Computed values

With r²SCAN+D3(BJ), we obtain for hexagonal Cl2 I1 Na1 (P6₃/mmc, No. 194) (remark: without LO-TO splitting) a highest-frequency Γ mode without LO–TO splitting of 293 cm⁻¹.
Calculations on HfZrSnN (P-6m2) with HSE06 yield a N(E) within ~0.2 eV of EF of 0.336 states/eV per atom.